Formula  Space group  Functional  Wavenumber of the lowest-lying optical phonon at the Brillouin zone centre (negative if imaginary) [cm⁻¹]
GeN  Pnnm  PBEsol  66.98